Calculated properties

compound	space group	functional	ρλ product along the least favorable axis [×10⁻¹⁶ Ω m²]	spin polarization of the current [%]
monoclinic La₆Mg₃Zn	P2₁/m	r²SCAN	50.0	5